Computed values

Mg2ZnCu3 (R-3m) by DFT-r2SCAN => crystal density 5.846 g/cm^3, mean nearest-neighbour distance 2.610 Å, unit cell dimension a 4.996 Å, cell length c 12.01 Å, average Zn-site bond length (12 nearest neighbors) 2.698 Å